First-principles data

compound & space group & system & theory & remark & result \\
\hline
zinc-blende CdTe & F$\bar{4}$3m, #216 & I$_\text{Te}$, net charge +1 e & r²SCAN & - & Cd Bader charge averaged over 4 atoms located 3.1 Å from the center of the defect 0.62 e; Te Bader charge averaged over 11 atoms located 4.7 Å from the center of the defect -0.59 e \\
hexagonal GeO$_{2}$ & - & Pd$_\text{i}$, each chemical potential set to the energy per atom of the pure element & rev-vdW-DF2 with HSE06 band edges & a lower state may be missing; not checked against measurements & defect formation energy with E$_{F}$ halfway between the VBM and CBM 1.88 eV; ground-state defect charge for E$_{F}$ − E$_{V}$ = E$_{g}$/2 1 e \\
OH-terminated α-Al$_{2}$O$_{3}$(0001) with 15.3 bridging OH nm⁻² & - & band of the rock of CH3 bonded to Al (the higher in wavenumber of 2 such; 2 modes per cell) at the reacting site after the step O-SiMe3* + AlMe3 → O-AlMe2* + SiMe4 (earlier: SiMe3(NMe2) binds at O-H and loses NMe2 as HNMe2), cell area 1.4 nm² & GGA-PBEsol & not checked against measurements; the product may have lower forms & I$_{IR}$ per cell (E ⊥ surface) 18 km/mol \\
gas-phase proton-transfer reaction SnCl$_{4}$ + CH$_{3}$CH$_{2}$OH → Sn(CH$_{3}$CH$_{2}$O)Cl$_{3}$ + HCl & - & - & transition-state theory with Eckart tunneling on r2SCAN-D4//ωB97X-D3(BJ) & the same calculation in ωB97M-V missed its lab check on rates & log10 of the high-pressure-limit rate constant (cm³ molecule⁻¹ s⁻¹) at 100 °C -18.6; log10 of the high-pressure-limit rate constant (cm³ molecule⁻¹ s⁻¹) at 200 °C -17.7; log10 of the high-pressure-limit rate constant (cm³ molecule⁻¹ s⁻¹) at 300 °C -17.2; log10 of the high-pressure-limit rate constant (cm³ molecule⁻¹ s⁻¹) at 400 °C -16.7 \\
α-quartz SiO2 & P3221 & C on Si's site next to Zr on Si's site, charge +1, spin 1/2, about C1 symmetry, nucleus: Si with 4 O at 1.60 to 1.63 Å, 3.4 Å from the atom with the most spin & HSE & the isotropic part lacks core polarization & ²⁹Si isotropic hyperfine coupling constant 1.55 MHz; ²⁹Si dipolar hyperfine coupling T (A∥ = a$_{iso}$ + 2T) -0.50 MHz \\
N$_{2}$H$_{4}$* dissociation to NH$_{2}$NH* + H* on I/Mo(321) with 6.3 I atoms/nm² & - & surface cell area 1.11 nm² & harmonic transition-state theory on r2SCAN+rVV10//rev-vdW-DF2 & the same calculation in rev-vdW-DF2 missed its lab check on clean surfaces' barriers; the barrier may be too high, as the path starts above the reactants' lowest state & lg(k$_{fwd}$/s⁻¹) at 200 °C 8.7; lg(k$_{fwd}$/s⁻¹) at 300 °C 9.4; lg(k$_{fwd}$/s⁻¹) at 400 °C 9.9; log10(k$_{rev}$/s⁻¹) at 300 °C, per site at unit coverages 0.7 \\
beta-Si$_{3}$N$_{4}$ & - & Os$_\text{Si}$, charge -1, spin 1/2, about Cs symmetry, nucleus: N with 3 Si at 1.72 to 1.75 Å, 4.55 Å from the atom with the most spin, mean of 2 alike & PBEsol on HSE06 geometries & - & isotropic hyperfine parameter A$_{iso}$ of ¹⁴N 4.88 MHz; ¹⁴N dipolar HFCC A$_{dip}$ (A∥ = A$_{iso}$ + 2A_dip) 0.52 MHz; ¹⁴N quadrupole coupling constant e²qQ/h -2.14 MHz; Voronoi spin population of the atom 0.011 electrons \\
amorphous In-Ga-Zn oxide (In:Ga:Zn = 3:1:1) & - & Zn atom (neighbours O at 2.01, 2.06, 2.13 and 2.21 Å; H at 1.64 Å; nearest metal Ga at 2.86 Å; 1.64 Å from the defect) at an O vacancy with one H 2.9 Å away (charge -1; as H on metal; the missing O was bonded to 2 In, 1 Ga and 1 Zn; the metals nearest to the vacant site are Ga at 1.4 Å, In at 2.0 Å, In at 2.2 Å, Zn at 2.4 Å and Ga at 3.2 Å) & HSE06 ΔSCF on r2SCAN geometries & not checked against measurements; a learned potential made the glass; the structure isn't a minimum in HSE06; it may ionize in a larger cell; metals trap two of the electrons, and in HSE06 such forms are almost never as stable as charge +1; without the cell's charged background, about 0.2 eV higher per unit of positive charge & ΔE$_{B}$(Zn 2p) with respect to the pristine-film Zn average -0.02 eV \\
reaction Hacac* → acac* + H* on Al/Cu-terminated θ-CuAl2(101) & - & Hacac: acetylacetone (enol), acac: acetylacetonate & harmonic transition-state theory on RPBE//rev-vdW-DF2 & - & log10(k$_{rev}$/s⁻¹) at 300 °C, per site at unit coverages -0.5; log10 of the reactive sticking probability at 300 °C -8.0 \\
parallel (P) GaSe-type InS on ZrSe$_{2}$, stacked AbC BccB from bottom to top & - & stacking notation starts at the bottom, capitals mark anions, common in-plane lattice imposed on the layers & HSE06-D3(BJ) on r2SCAN+rVV10 geometries & not checked against measurements; sensitive to the layer spacing, which this method didn't relax & energy relative to AbC AbbA stacking 25.54 meV per unit cell \\
monoclinic HfO$_{2}$ & P2$_{1}$/c, #14 & (Ca$_\text{Hf}$ + Vac$_\text{O}$) complex, charge -1, spin 1/2, on the O site with 3 Hf at a mean 2.08 Å, about C1 symmetry, nucleus: Hf with 6 O at 2.04 to 2.23 Å, 3.44 Å from the atom with the most spin & HSE & - & Voronoi spin population of the atom 0.230 electrons; net s-electron spin within the atom's projector augmented-wave sphere 0.003 electrons; atomic p spin population ρ$_{p}$ (PAW sphere) 0.007 electrons; d-orbital spin population in the atom's PAW sphere 0.104 electrons \\
Rh & Fm$\bar{3}$m, #225 & solute Al on the (111) surface, unreconstructed vicinal (332) surface, close-packed B-type steps (triangular microfacet), terrace width 12.3 Å, Al adatom in an fcc hollow site on the terrace, one per 8.0 Å of step length & GGA-PBEsol & - & height relative to the unrelaxed terrace 1.81 angstrom; minimum Al-Rh distance 2.42 angstrom \\
polar orthorhombic (Pca21) ZrO2 with Be on 3.12% of the cation sites and compensating vacancies on 1.56% of the O sites & - & (111) film at +2% biaxial strain, one quasi-random Zr31BeO63 cell, uniform polarization reversal with oxygen crossing the cation planes, through Pbcm & r²SCAN & not checked against measurements & ferroelectric switching energy barrier 183.1 meV per formula unit; end-point energy difference of the switching path (final minus initial) at fixed dopant arrangement 21.4 meV per formula unit; P$_{sp}$ (half the switching charge along c) 78.3 μC cm⁻² \\
an O vacancy holding one H in amorphous In-Si-Zn oxide (In:Si:Zn = 3:1:2) & - & charge +1, with H bonded to Zn at 1.71 Å, In at 1.96 Å, and 2.89 Å from the nearest O & r²SCAN & a learned potential made the glass; this method's wavenumbers just missed their lab check & highest harmonic vibrational frequency of H 1408 cm-1; net charge on H by Bader partitioning -0.43 e \\
SiH2(NHtBu)2 adsorbed on Si(111), with one Cl on each top Si atom & - & adsorbed as the whole molecule, 0.65 per square nanometre & rev-vdW-DF2//r2SCAN+rVV10 & not checked against measurements & E$_{ad}$ (negative values indicate attraction to the surface) -0.48 eV \\
Ru substituting for one Ni atom at a depth of 4.3 Å in Al-terminated NiAl(100) & - & - & r2SCAN+rVV10 on rescaled rev-vdW-DF2 geometries & the same calculation in rev-vdW-DF2 missed its lab check on pure metals; the clean slab may be magnetic & E$_{f}$(Ru_Ni) vs. solid Ru and FM bulk Ni -0.06 eV \\
N_O defect near the interface between amorphous Al$_{2}$O$_{3}$ and the amorphous InGa$_{3}$Zn$_{2}$O$_{8}$ beneath it & - & d = 5.2 Å from interface 1 into a-Al$_{2}$O$_{3}$, local coordination 4 × Al & r²SCAN & one site in one model; the same calculation in HSE06 missed its lab check & 0/-1 CTL referenced to the VBM of amorphous InGa$_{3}$Zn$_{2}$O$_{8}$ 1.46 eV \\
reaction VCl$_{4}$(g) + SiHCl$_{3}$(g) → V(SiCl$_{3}$)Cl$_{3}$(g) + HCl(g) & - & - & ωB97M-V//ωB97X-D3(BJ) & not checked against measurements; spin-contaminated & activation enthalpy at 298 K relative to the separated reactants on the doublet surface 175.6 kJ mol⁻¹ \\
oxygen vacancy in amorphous indium–silicon oxide (In:Si atomic ratio 14:1) & - & - & DD-PBE0 & a learned potential made the glass; not checked against measurements; only 6 of 24 sites gave a value; in r2SCAN it would probably ionise first at most sites; a larger cell would probably lower r2SCAN's barrier at most sites & σ$_{sites}$ of the minimum single-hop vacancy hopping barrier, q = 0 0.63 eV \\
Ge(100)-(2×1), with one F on each dimer atom & - & etch step F2(g) → F (on a further Ge and a further Ge) + F (on the site's neighbour Ge), with the surface's Ge-Ge parted (the first reaction of F2 near the Ge-Ge back bond of (*Ge)2(*GeF)GeF), 1.28 nm² cell & r2SCAN+rVV10 & this method missed its lab check on barriers; another bond may react more easily & E(TS) − E(adsorbed reactants) 0.05 eV; transition-state energy minus the sum of the isolated reactant energies -0.23 eV; backward activation energy E$_{a}$,b 4.54 eV; overall reaction barrier, taken as the greatest climb from any state to one after it 0.05 eV \\
perovskite BaTiO3 with 1 La for Ba and 1 N for O in 8 formula units & - & lowest arrangement found, stress-free, space group Cm, pseudocubic axes a ≤ b ≤ c, single domain at 0 K and fixed strain & GGA-PBEsol & the same calculation in r2SCAN+rVV10 missed its lab check; the cell is polar, so this may be a frozen ferroelectric's response & smallest eigenvalue of the static dielectric tensor 44.4; second-largest eigenvalue of the total (electronic + ionic) dielectric tensor 100; largest principal static dielectric constant 155 \\
wurtzite InN & P6$_{3}$mc, #186 & Mo$_\text{In}$, net charge +3 e & GGA-PBEsol & from a small supercell, whose images affect the defect strongly; the host's gap nearly or wholly closes in this functional & Mo self-force constant along the softest principal axis 36.2 eV/Å²; on-site IFC of Mo (intermediate axis) 37.0 eV/Å²; on-site IFC of Mo (stiffest axis) 37.0 eV/Å² \\
amorphous In-Ga-O with In:Ga = 1:1 & - & O atom (bonded to 1 In and 2 Ga; 2.91 Å from the defect) at an O vacancy with one H 2.1 Å away (charge -1; as H on metal; the missing O was bonded to 3 Ga; the metals nearest to the vacant site are Ga at 1.7 Å, In at 1.7 Å, Ga at 2.7 Å, Ga at 3.3 Å and Ga at 3.4 Å) & r²SCAN & not checked against measurements; a learned potential made the glass; metals trap two of the electrons, and in HSE06 such forms are almost never as stable as charge +1; includes a lasting rearrangement of the glass; without the cell's charged background, about 0.2 eV higher per unit of positive charge; with the core hole its sign may differ & O 1s binding energy shift in the initial-state approximation, relative to the O mean in the pristine film 0.06 eV; change in the atom's initial-state O 1s binding energy on introducing the defect 0.38 eV \\
YAG (Y$_{3}$Al$_{5}$O$_{12}$) & - & Ir$_\text{Y}$ & DD-RSH-CAM & spin-orbit coupling matters here, and is left out; less sure for a partly filled d or f shell; a charge may not be stable; the carriers may be the host's own; the host's gap may be too wide & transition level (4+/3+) above E$_{v}$ 0.23 eV; transition level (4+/3+) below E$_{c}$ 7.85 eV \\
atomic I adsorbed on Co/Si-terminated CoSi2(110) & - & - & detailed balance with unit sticking on rev-vdW-DF2 & this method missed its lab check on binding energies & desorption rate constant at 200 °C, log10(k/s⁻¹) -13.7; desorption rate constant at 300 °C, log10(k/s⁻¹) -8.9; desorption rate constant at 400 °C, log10(k/s⁻¹) -5.5 \\
3C-SiC & - & (B$_\text{Si}$ + C$_\text{Si}$) complex, 3C polytype, charge 0, Cs symmetry, atom: the defect's C, with 4 C as neighbours & r²SCAN & - & highest local vibrational mode (LVM) frequency with only this atom allowed to move 765 cm-1; single-atom vibrational frequency along the axis of intermediate stiffness with all other atoms frozen 689 cm-1; single-atom vibrational frequency in the softest direction with all other atoms frozen 623 cm-1 \\
3C-GaP & - & Hf$_\text{Ga}$, charge -1, spin 1, about C3v symmetry, nucleus: Ga with 4 P at 2.34 to 2.37 Å, 3.89 Å from the atom with the most spin, mean of 6 alike & r2SCAN on HSE06 geometries & the isotropic part lacks core polarization; in a test radical the isotropic part was over 25% off the all-electron value & ⁶⁹Ga isotropic hyperfine coupling 158 MHz; ⁶⁹Ga anisotropic hyperfine parameter b (A∥ = a + 2b) 2.28 MHz \\
bare wurtzite ZnO(10-10) & - & ordered monolayer of the phosphonic acid C6H2F5O3P (R-PO(OH)2 → RPO3H* + H*, R = pentafluorophenyl, H* on a surface anion), 2.98 molecules per nm², 1 per cell & r2SCAN+rVV10 on rev-vdW-DF2 geometries & not checked against measurements & energy change per molecule on reaction of the gas with the uncoated surface (negative if energy is released) -3.89 eV \\
gas-phase ligand exchange CoCl2 + Al(N(CH3)2)3 → Co(N(CH3)2)Cl + Al(N(CH3)2)2Cl & - & - & PW6B95-D3(BJ)//ωB97X-D3(BJ) & not checked against measurements & ΔH of reaction at 298 K -3.9 kJ mol⁻¹ \\
the reaction Pt(MeCp)(CH3)3(g) + 9 N2H4(g) → Pt(s) + 9 HCN(g) + 8 H2(g) + 9 NH3(g) & - & - & optB88-vdW//rev-vdW-DF2 & this method missed its lab check, putting depositions too far uphill & reaction energy (electronic) 1.18 eV; free energy of reaction, ΔG$_{r}$, at 200 °C and a partial pressure of 1 bar for each gas -12.15 eV; free energy of reaction, ΔG$_{r}$, at 300 °C and a partial pressure of 1 bar for each gas -14.38 eV; free energy of reaction, ΔG$_{r}$, at 400 °C and a partial pressure of 1 bar for each gas -16.64 eV \\
MoSi$_{2}$ & I4/mmm, #139 & Cd$_\text{Si}$ & r²SCAN & - & QTAIM atomic charge q(Cd) 0.03 e; Cd magnetic moment 0 μB; relaxation volume ΔV$_{rel}$ 8.4 Å^3; minimum Cd-Si distance 2.62 angstrom; minimum Cd-Mo distance 2.69 angstrom \\
sinoite (Si$_{2}$N$_{2}$O) & - & (P$_\text{Si}$ + H$_\text{i}$) complex, lowest-energy configuration for each charge state & DD-r2SCAN & not checked against measurements & min eig(P$_{ij}$), elastic dipole tensor, q = -2, E$_{F}$ − E$_{VBM}$ = 0 (positive for expansion) 12.1 eV; P$_{2}$ (principal elastic dipole components ordered P$_{1}$ ≤ P$_{2}$ ≤ P$_{3}$, positive = expansive), q = -2, E$_{F}$ = E$_{VBM}$ 15.8 eV; highest principal component of the elastic dipole tensor, P$_{max}$ (charge state -2, Fermi level at the valence band maximum, positive for expansion of the host) 22.9 eV \\